DFT results

r²SCAN gives Cs₂Ca₂(SO₄)₃ (space group P2₁3, No. 198) a net moment of 0.00 μB per atom.
r²SCAN predicts that W3NiGa2C (space group Fd-3m) has a net moment of 0.00 μB per atom.
r²SCAN predicts that CoZnGa (space group P4/nmm, No. 129) has a net moment of 0.00 μB per atom.
r²SCAN predicts that HgBeF4 (space group I41/amd) has a net moment of 0.00 μB per atom.